According to r2SCAN+rVV10, the reaction O-H* + TaCl5 → O-TaCl4* + HCl (first ligand exchange) on alpha-cristobalite SiO2 (101) surface, single silanol coverage 4.9 /nm² (1.63 nm² cell) (remark: not checked against measurements) has an energy of adsorption before reaction, with negative values for bound states of -1.15 eV, an energy of the separated products relative to the separated reactants of -0.53 eV, an energy of reaction from isolated reactants to isolated products, at the best site identified of -0.64 eV, a pre-desorption reaction energy, from separated reactants to adsorbed products of -1.05 eV and a desorption energy E_des (gaseous product) of 0.52 eV.

At the HSE06-D3(BJ)//r2SCAN+rVV10 level, the etch step (*Si)3SiF + HCl(g) → (*Si)2SiClF + *SiH (HCl breaking the Si-Si back bond) on Si(111), with one H on each top Si atom (1.15 nm² cell) (remark: not checked against measurements) shows an energy of adsorption before the reaction step (negative if bound) of -0.25 eV and a product energy with respect to the separated reactants of -0.14 eV.

At the HSE06-D3(BJ)//r2SCAN+rVV10 with a ωB97M-V cluster correction level, the reaction SiH2Cl2(g) → SiH2Cl* + Cl* (dissociative adsorption) at two bonded surface atoms (bare Ge and bare Ge) on otherwise hydrogen-terminated Si(110) surface (1.25 nm² cell) (remark: not checked against measurements) shows an energy of adsorption before reaction, with negative values for bound states of -0.48 eV and an E_rxn (product vs. separated reactants) of -1.76 eV.